IrHf2NbO8 [Cmm2, no. 35], -2.4% strain applied along the [100] axis; DFT-LDA; cell length a 6.519 Å; length of lattice vector b 6.695 Å; lattice constant c 6.268 Å; crystal density 9.349 g/cm3; average nearest-neighbor distance 1.987 Å; minimum first-shell distance around Hf 2.016 Å
ScIn2AlN4 [P3m1, no. 156]; DFT (PBEsol) (remark: without LO-TO splitting); highest phonon wavenumber at q = 0 (without LO–TO splitting) 720 cm-1
AgFeAlF6 [P4_2nm, no. 102]; PBE+U; average volume per atom 13.2 Å³ per atom
PdCoOSe [R3m, no. 160], +0.75% strain applied along the [0001] axis; DFT (PBEsol); average volume per atom 13.7 Å³ per atom
La2SSe2 [P-6m2, no. 187], -1.5% biaxial strain parallel to (10-10); r2SCAN meta-GGA; average volume per atom 34.4 Å³ per atom
Li2Co3NbO8 [R-3m, no. 166]; LDA (VWN); calculated minimum direct band gap 0.637 eV
HfGe2Si3N8 [Cm], +2.4% uniaxial strain along [001]; HSE06@PBE; calculated bandgap energy 2.69 eV
LaInO3 [R-3c, no. 167], +1% strain applied along the [0001] axis; MACE-MPA-0 (machine-learned potential); E_strained − E_unstrained 0.653 meV per atom; uniaxial stress (tension positive) 1.448 GPa